Computed values

| Compound | Space group | Case | Theory | Result |
|---|---|---|---|---|
| Cu2CdGeTeSe3 | I-42m | random solid solution | r2SCAN+rVV10 | average Cu–Te nearest-neighbor distance 2.54 Å; average Cu–Se nearest-neighbor distance 2.41 Å; average Cd–Te nearest-neighbor distance 2.80 Å; average Cd–Se nearest-neighbor distance 2.66 Å; average Ge–Te nearest-neighbor distance 2.59 Å; average Ge–Se nearest-neighbor distance 2.41 Å |
| SrSnS3 | Pnma | (100) surface, ending in S over Sr, from the bulk band edges | DFT (r2SCAN) | EA 5.00 eV |
| cubic Sr2YbReO6(311) surface | Fm-3m | terminated by O over SrO2 | DFT (r2SCAN) | work function Φ 3.81 eV |
| Mg4P6N12S | I-43m | interstitial H, in the growth that favours it most | r2SCAN with HSE06 band edges | formation energy E_f of the defect with charge +1 for a Fermi level at the top of the valence band -1.16 eV; formation energy E_f of the defect with charge 0 for a Fermi level at the top of the valence band 3.10 eV; formation energy E_f of the defect with charge -1 for a Fermi level at the top of the valence band 6.73 eV |